Calculated properties

tetragonal RhNdSi$_3$ (space group I4mm) by r²SCAN => 5d-projected local density of states at the Fermi level per eV per neodymium atom 0.34, 4d-projected local density of states at the Fermi level per eV per rhodium atom 0.30, 3p-projected local density of states at the Fermi level per eV per silicon atom 0.23
orthorhombic Zn$_3$Pd$_2$Ba$_3$ (space group Cmcm) by r²SCAN => 5d-projected local density of states at the Fermi level per eV per barium atom 0.85, 4d-projected local density of states at the Fermi level per eV per palladium atom 0.10, 3d-projected local density of states at the Fermi level per eV per zinc atom 0.006
CePtSi2 (space group Cmcm) by r²SCAN => 5d-projected local density of states at the Fermi level per eV per cerium atom 0.49, 4f-projected local density of states at the Fermi level per eV per cerium atom 1.49, 5d-projected local density of states at the Fermi level per eV per platinum atom 0.15, 3p-projected local density of states at the Fermi level per eV per silicon atom 0.19
orthorhombic SnIn$_3$RhBa (space group Pmma) by r²SCAN => 5d-projected local density of states at the Fermi level per eV per barium atom 0.25, 4d-projected local density of states at the Fermi level per eV per rhodium atom 0.39, 5s-projected local density of states at the Fermi level per eV per indium atom 0.10, 5p-projected local density of states at the Fermi level per eV per indium atom 0.18, 5s-projected local density of states at the Fermi level per eV per tin atom 0.073, 5p-projected local density of states at the Fermi level per eV per tin atom 0.24
orthorhombic Zn$_2$Ag$_3$Ca$_3$ (space group Cmcm) by r²SCAN => 3d-projected local density of states at the Fermi level per eV per calcium atom 0.45, 4d-projected local density of states at the Fermi level per eV per silver atom 0.028, 3d-projected local density of states at the Fermi level per eV per zinc atom 0.004
La3Ni2Al7 (space group R-3m) by r²SCAN => 5d-projected local density of states at the Fermi level per eV per lanthanum atom 0.68, 4f-projected local density of states at the Fermi level per eV per lanthanum atom 0.079, 3d-projected local density of states at the Fermi level per eV per nickel atom 0.45, 3p-projected local density of states at the Fermi level per eV per aluminum atom 0.30
tetragonal Al$_3$Fe$_4$V (space group P4/mmm) by r²SCAN => 3d-projected local density of states at the Fermi level per eV per vanadium atom 0.18, 3d-projected local density of states at the Fermi level per eV per iron atom 0.65, 3p-projected local density of states at the Fermi level per eV per aluminum atom 0.10
tetragonal Pt$_2$Pd$_2$Ni (space group I4/mmm) by r²SCAN => 3d-projected local density of states at the Fermi level per eV per nickel atom 0.69, 4d-projected local density of states at the Fermi level per eV per palladium atom 0.89, 5d-projected local density of states at the Fermi level per eV per platinum atom 0.63
tetragonal ZnNi$_4$Ca$_2$As$_3$ (space group P$\bar{4}$m2) by r²SCAN => 3d-projected local density of states at the Fermi level per eV per calcium atom 0.38, 3d-projected local density of states at the Fermi level per eV per nickel atom 0.70, 3d-projected local density of states at the Fermi level per eV per zinc atom 0.011, 4s-projected local density of states at the Fermi level per eV per arsenic atom 0.029, 4p-projected local density of states at the Fermi level per eV per arsenic atom 0.41
tetragonal PdNi$_3$Sr$_2$Sb$_4$ (space group P$\bar{4}$m2) by r²SCAN => 4d-projected local density of states at the Fermi level per eV per strontium atom 0.35, 3d-projected local density of states at the Fermi level per eV per nickel atom 0.71, 4d-projected local density of states at the Fermi level per eV per palladium atom 0.37, 5s-projected local density of states at the Fermi level per eV per antimony atom 0.063, 5p-projected local density of states at the Fermi level per eV per antimony atom 0.44
rhombohedral Sn$_2$Pd$_2$Mg$_2$La (space group R$\bar{3}$m) by r²SCAN => 5d-projected local density of states at the Fermi level per eV per lanthanum atom 0.75, 4f-projected local density of states at the Fermi level per eV per lanthanum atom 0.10, 4d-projected local density of states at the Fermi level per eV per palladium atom 0.25, 5s-projected local density of states at the Fermi level per eV per tin atom 0.021, 5p-projected local density of states at the Fermi level per eV per tin atom 0.61
orthorhombic Ti$_6$AsN$_4$ (space group Cmcm) by r²SCAN => 3d-projected local density of states at the Fermi level per eV per titanium atom 0.78, 4s-projected local density of states at the Fermi level per eV per arsenic atom 0.005, 4p-projected local density of states at the Fermi level per eV per arsenic atom 0.095, 2p-projected local density of states at the Fermi level per eV per nitrogen atom 0.10
ScAg6Zn8 (space group R-3) by r²SCAN => 3d-projected local density of states at the Fermi level per eV per scandium atom 0.96, 4d-projected local density of states at the Fermi level per eV per silver atom 0.034, 3d-projected local density of states at the Fermi level per eV per zinc atom 0.005
tetragonal AlZn$_3$Sr$_2$Ge$_4$ (space group P$\bar{4}$m2) by r²SCAN => 4d-projected local density of states at the Fermi level per eV per strontium atom 0.11, 3d-projected local density of states at the Fermi level per eV per zinc atom 0.007, 3p-projected local density of states at the Fermi level per eV per aluminum atom 0.12, 4s-projected local density of states at the Fermi level per eV per germanium atom 0.035, 4p-projected local density of states at the Fermi level per eV per germanium atom 0.18
hexagonal In$_3$Y$_5$ (space group P6$_3$/mcm) by r²SCAN => 4d-projected local density of states at the Fermi level per eV per yttrium atom 1.26, 5s-projected local density of states at the Fermi level per eV per indium atom 0.023, 5p-projected local density of states at the Fermi level per eV per indium atom 0.90
orthorhombic NiZr$_2$ (space group Pnma) by r²SCAN => 4d-projected local density of states at the Fermi level per eV per zirconium atom 0.76, 3d-projected local density of states at the Fermi level per eV per nickel atom 0.36